At the HSE06 level, Si dangling bond back-bonded to one Ge, one O and one Si near the interface of HfO2/SiO2 on Si0.5Ge0.5(001) pseudomorphically strained to Si (0.4 Å into the Si0.5Ge0.5 from interface 4, the lower (001) face of Si0.5Ge0.5 against SiO2) (remark: one site in one model; shallow levels aren't counted) shows a stable charge with the Fermi level at the VBM of Si0.5Ge0.5 of 0.00 e and a stable charge with the Fermi level at the CBM of Si0.5Ge0.5 of -1 e.

At the TASK level, interstitial H near the SiO2/Si0.5Ge0.5(001) interface, with Si0.5Ge0.5 strained to match Si (1.8 Å into the amorphous SiO2 from interface 1, bonded to 1 Si at charge +1, bonded to 1 Si at charge -1) (remark: one site in one model; shallow levels aren't counted) shows a stable charge with the Fermi level at the VBM of Si0.5Ge0.5 of 0.00 e and a stable charge with the Fermi level at the CBM of Si0.5Ge0.5 of -1 e.